* SrAuGa2Sn (space group Imm2), (100) surface, 8.7 Å film: AM05 (remark: doubtful: it includes the strain energy of another functional's geometry) surface energy 0.82 J/m2
* CdTe (space group P42/mnm), (100) surface, 11.9 Å film: DFT (r2SCAN) surface energy 0.17 J/m2
* (110)-oriented MnFe2CoNi2 surface (space group #99), 6.9 Å film: HSEsol (remark: doubtful: it includes the strain energy of another functional's geometry) surface energy 1.51 J/m2
* MgCu5 (space group C2/m), (100) surface, 3.9 Å film: WC (remark: doubtful: it includes the strain energy of another functional's geometry) surface energy 2.21 J/m2
* MoIr4Cu3Al4 (space group C2), (100) surface, 12.2 Å film: DFT (r2SCAN) surface energy 2.25 J/m2
* (100)-oriented Zr3InC surface (space group #12), 9.7 Å film: DFT-LDA surface energy 1.92 J/m2
* (0001)-oriented Pd8AuSn6 surface (space group #148), 10.9 Å film: PET-OMat-S (machine-learned potential) surface energy 0.48 J/m2
* (010)-oriented Mg2Cu surface (space group #70), 8.9 Å film: DFT (r2SCAN) surface energy 1.10 J/m2
* (10-10)-oriented TiMoSi surface (space group #189), 17.8 Å film: DFT (r2SCAN) surface energy 2.47 J/m2
* (010)-oriented Cu2GeO3 surface (space group #9), 5.3 Å film: hybrid DFT (HSE06) surface energy 0.81 J/m2
* (100)-oriented Pt2Pd8Bi surface (space group #12), 20.7 Å film: hybrid DFT (HSE06) (remark: doubtful: it includes the strain energy of another functional's geometry) surface energy 1.85 J/m2
* (11-20)-oriented TaW2MoP4 surface (space group #187), 8.1 Å film: DFT (PBEsol) surface energy 2.74 J/m2
* (100)-oriented PbSnSe2 surface (space group #129), 8.7 Å film: hybrid DFT (HSE06) (remark: doubtful: it includes the strain energy of another functional's geometry) surface energy 0.18 J/m2
* (010)-oriented WSi2C3 surface (space group #44), 9.6 Å film: DFT (PBEsol) surface energy 1.49 J/m2
* (10-10)-oriented Ti6SnSb2 surface (space group #189), 18.6 Å film: PET-OMAD-S (machine-learned potential) surface energy 1.59 J/m2
* (11-20)-oriented LaAgPb surface (space group #186), 4.9 Å film: r2SCAN+SOC (remark: doubtful: it includes the strain energy of another functional's geometry) surface energy 0.93 J/m2
* (001)-oriented MoAl2 surface (space group #63), 9.2 Å film: PET-MAD-S 1.6 (machine-learned potential) surface energy 2.34 J/m2
* (010)-oriented NbMo4 surface (space group #69), 4.5 Å film: N12 (remark: doubtful: it includes the strain energy of another functional's geometry) surface energy 2.83 J/m2
* (010)-oriented Mn3Fe2Co surface (space group #35), 7.9 Å film: DFT (PBEsol) (remark: doubtful) surface energy 2.75 J/m2
* (10-10)-oriented Rh2Pd7 surface (space group #162), 12.3 Å film: DFT (PBEsol) surface energy 2.23 J/m2
* (001)-oriented Ti5Co6Cu surface (space group #71), 12.1 Å film: DFT (PBEsol) surface energy 2.33 J/m2
* (110)-oriented TaRu2In surface (space group #225), 4.5 Å film: DFT (r2SCAN) surface energy 2.09 J/m2
* (10-10)-oriented Ta2CoAl3 surface (space group #194), 4.4 Å film: PBEsol+SOC surface energy 2.31 J/m2
* SrCoSi (space group P4/nmm), (100) surface, 9.7 Å film: SevenNet-0 (machine-learned potential) surface energy 0.80 J/m2
* (110)-oriented AgIn2SbTe2 surface (space group #36), 13.7 Å film: TM (remark: doubtful: it includes the strain energy of another functional's geometry) surface energy 0.25 J/m2
* (010)-oriented Nb5Ge surface (space group #65), 6.8 Å film: vdW-DF (remark: doubtful: it includes the strain energy of another functional's geometry) surface energy 2.50 J/m2
* (010)-oriented AuAg4Al surface (space group #65), 12.5 Å film: DFT (r2SCAN) surface energy 1.10 J/m2
* In2Ga3As3Sb2 (space group Imm2), (100) surface, 4.2 Å film: DFT (PBEsol) surface energy 0.44 J/m2
* (010)-oriented Sr2FeO3 surface (space group #71), 7.6 Å film: PET-OMat-S (machine-learned potential) surface energy 0.90 J/m2
* (110)-oriented Ti3Co2Cu surface (space group #123), 6.3 Å film: DFT (PBEsol) surface energy 1.96 J/m2
* (010)-oriented double perovskite Sr2CeIrO6 surface, 5.8 Å film: hybrid DFT (HSE06) (remark: doubtful: it includes the strain energy of another functional's geometry) surface energy 1.08 J/m2
* (110)-oriented CaHfNi2 surface (space group #123), 6.8 Å film: PET-OMat-S (machine-learned potential) surface energy 1.04 J/m2